Ca2TiO4 (Pmc21) / r2SCAN / magnetization M 0.0 Bohr magnetons per atom
NiCd<sub>4</sub> (Im-3m) / r2SCAN / magnetization M 0.0 Bohr magnetons per atom